DFT results

amorphous TiO2 with 4.1 OH per nm², carrying the product of O-H* + MoOCl4 → O-MoOCl3* + HCl, reaction MoOCl3* + H2 → MoHOCl2* + HCl, 1.46 nm² cell, gas at 10 Pa by transition-state theory on rev-vdW-DF2//r2SCAN+rVV10 (remark: not checked against measurements; one patch of a glass that a learned potential made; with estimated vibrations) → Arrhenius activation energy for desorption of the gaseous product at 250 °C 0.23 eV, base-10 logarithm of the product desorption rate constant in s⁻¹ at 250 °C 11.9
(110)-oriented Mo with a (2×1) superstructure of O in threefold hollows (one O per two surface Mo atoms), reaction MoO2Cl2 → MoO2Cl* + Cl* at a full inhibitor layer of (dimethylamino)trimethylsilane (bound by SiMe3(NMe2) → SiC3H9* + C2H6N*; 1.1 per nm²), in-plane cell area 1.82 nm², pressure of the gas 10 Pa by transition-state theory on rev-vdW-DF2//r2SCAN+rVV10 (remark: not checked against measurements; from a constrained structure, not a true saddle; the inhibitors move aside, over an unknown barrier; with estimated vibrations) → Arrhenius activation energy at 400 °C, relative to the adsorbed state 0.21 eV, log10 k_fwd (k_fwd in s⁻¹, adsorbed reactant) at 400 °C 11.7, log10 of the reverse rate constant in s⁻¹ at 400 °C 11.7, log₁₀ of the forward reaction rate per surface site (s⁻¹) at 400 °C, back reaction ignored 4.2
bare W(110) slab, reaction [C5H15N2Si]* + Hf(NMe2)4 → NMe2* + [C5H15N2Si]Hf(NMe2)3* (Hf(NMe2)4 = tetrakis(dimethylamido)hafnium) at a full inhibitor layer of tris(dimethylamino)(methyl)silane (bound by SiMe(NMe2)3 → SiC5H15N2* + C2H6N*; 1.3 per nm²), in-plane cell area 1.48 nm², pressure of the gas 10 Pa by transition-state theory on optB88-vdW//r2SCAN+rVV10 (remark: not checked against measurements; from a constrained structure, not a true saddle; the final products' energy is unknown; with estimated vibrations) → base-10 logarithm of the per-site net rate in s⁻¹ at 150 °C, assuming no competing reactions -39.9, base-10 logarithm of the per-site net rate in s⁻¹ at 250 °C, assuming no competing reactions -33.5, base-10 logarithm of the per-site net rate in s⁻¹ at 350 °C, assuming no competing reactions -29.2
bare NiSi(010), in the setting Pnma, whose b is the shortest axis versus amorphous Si3N4 with 4.3 NH2 and 4.3 NH per nm², initial uptake of MoF6 with no inhibitor, precursor at 10 Pa by transition-state theory on optB88-vdW//r2SCAN+rVV10 (no better than guessing on published processes) (remark: r2SCAN+rVV10 missed its lab check on sticking probabilities; first steps on ideal surfaces, not a film's selectivity; one patch of a glass that a learned potential made; the slab has a lower form; this approach missed its lab check on selectivity; uptake on NiSi(010) may be too high) → log10 of the uptake rate on NiSi(010) over that on Si3N4 at 250 °C 0.5, log10 of the uptake rate on NiSi(010) over that on Si3N4 at 400 °C 1.8
SiOCH model surface of methylated a-SiO2 (2.8 Si-CH3/nm², 1.4 OH/nm²), bis(1-dimethylamino-2-propoxo)copper adsorbed on a full inhibitor layer of (dimethylamino)trimethylsilane (bound by SiMe3(NMe2) + H* → SiC3H9* + C2H7N; 0.7 per nm²), in-plane cell area 1.45 nm², pressure of the gas 10 Pa by transition-state theory on HSE06-D3(BJ)//r2SCAN+rVV10 (remark: not checked against measurements; one patch of a glass that a learned potential made; the slab may have a lower form; with estimated vibrations) → base-10 logarithm of the equilibrium fractional coverage of the intact adsorbate at 250 °C, without reactions -6.5
clean TiN(100), reaction MoO2Cl2 → MoO2Cl* + Cl* at a full inhibitor layer of 1,3-diisopropylimidazol-2-ylidene (bound by IiPr → C9H15N2* + ½ H2; 1.7 per nm²), less one molecule per cell,, 1.78 nm² supercell by optB88-vdW//r2SCAN+rVV10 (remark: not checked against measurements; its electronic state is in doubt) → ΔETS (vs. separated reactants) -3.82 eV, Ea from the adsorbed state 0.83 eV, inhibitor-induced shift in transition-state energy (inhibited minus uninhibited surface, each at its best site) -0.34 eV, reaction energy from the separated reactants to the adsorbed products -4.10 eV
bare Ru(10-10), reaction MoOCl4 → MoCl4* + O*, 0.92 nm² cell by rev-vdW-DF2//r2SCAN+rVV10 (remark: not checked against measurements; its electronic state is in doubt; r2SCAN+rVV10's magnetism here may be an artefact) → reaction energy to the adsorbed products relative to the separated reactants (annealed surface) -6.27 eV
amorphous HfO2 surface with OH groups at a density of 6.7 nm⁻², following the adsorption step Ru(DMBD)(CO)3 → Ru(DMBD)(CO)2* + CO, reaction Ru(dmbd)(CO)2* + H2 → Ru(dmbd)(CO)(H2)* + CO, in-plane cell area 1.19 nm², pressure of the gas 10 Pa by transition-state theory on HSE06-D3(BJ)//r2SCAN+rVV10 (remark: not checked against measurements; one patch of a glass that a learned potential made; the ligand could probably leave far faster unaided; the precursor's own reaction is doubtful; with estimated vibrations) → log10 k_fwd (k_fwd in s⁻¹, adsorbed reactant) at 250 °C -3.8